PET-OMat-S (machine-learned potential) predicts that Ni3CuSr2P4 (P-4m2, no. 115) has a polycrystalline shear modulus in the Voigt-Reuss-Hill approximation of 57.66 GPa, an E_Hill of 144.5 GPa, an elastic tensor component C11 of 167.6 GPa, an elastic tensor component C12 of 59.49 GPa, an elastic tensor component C13 of 65.06 GPa and an elastic tensor component C33 of 163.6 GPa.